* TiW$_{2}$ in #164: PBEsol calculated band-gap energy 0.00 eV
* NaGe2 in P-3m1: PBEsol calculated band-gap energy 0.00 eV